First-principles data

DFT (r2SCAN) gives Zr3NiIr2GaAl2 (Amm2) an intraband plasma frequency of 3.58 eV, a vF,rms of 4.49 ×10⁵ m/s, a ρ0 × λ of 18.9 ×10⁻¹⁶ Ω m², a minimum unscreened plasma frequency of 1.67 eV, a maximum plasma frequency of 5.70 eV and a best-axis ρλ of 7.89 ×10⁻¹⁶ Ω m².